Sc6C2ON2 [C2/m]; r²SCAN; interstitial electron count per f.u. 0.58
EuRh₆Si₄ [#187]; r²SCAN; number of 5d electrons per europium atom in filled states 1.9; occupied Eu 5d band centre relative to EF -3.43 eV; number of 4f electrons per europium atom in filled states 6.7; occupied Eu 4f band centre relative to EF -0.29 eV; number of 4d electrons per rhodium atom in filled states 8.4; occupied Rh 4d band centre relative to EF -2.91 eV